DFT results

| Formula | Space group | System | Theory | Result |
|---|---|---|---|---|
| MgRh2Al | P4/mmm | (110) surface, 10.6 Å film | GGA-PBEsol | specific surface energy 2.1 J m-2 |
| (100)-oriented HfSi₂C₃ surface | Imm2, #44 | 4.8 Å thick | GGA-PBEsol | vacuum work function 4.3 eV |